Calculated properties

| crystal | space group | case | theory | remark | largest local magnetic moment (spin contribution) [Bohr magnetons] |
|---|---|---|---|---|---|
| Cs2V5O13 | I4mm | - | GGA-PBEsol | doubtful: the moment doesn't fit the electron count, so bands are partly filled on this k-mesh | 0.349 |
| CoCuO3 | R-3 | (11-20) surface, 4.8-Å-thick slab | HISS | - | 1.890 |